{"compound": "HfCaN2", "space_group": "R-3m", "method": "DFT (PBEsol)", "formation energy [eV/atom]": -1.70}
{"compound": "Ga2Au2Y", "space_group": "I4/mmm", "system": "neutral native gold interstitial (Au_i), 25-atom supercell, elemental reference states", "method": "DFT (r2SCAN)", "formation energy [eV]": 1.08}
{"compound": "Zn5Mg2Te7", "space_group": "Imm2", "system": "neutral vacancy on the tellurium sublattice (VTe) (site 2 of 4), 28-atom supercell, elemental reference states", "method": "hybrid DFT (HSE06)", "remark": "doubtful: it includes the strain energy of another functional's geometry", "formation energy [eV]": 3.46}
{"compound": "TiPb3O5", "space_group": "P2_1", "system": "substitutional silver on the lead site (AgPb) (site 2 of 3), dopant: Ag, 16.7%", "method": "hybrid DFT (HSE06)", "calculated widest gap near the Fermi level [eV]": 1.445, "calculated gap between filled and empty levels [eV]": 1.445, "net spin moment of the cell [μB]": 1, "largest spin moment on one atom [μB]": 0.493}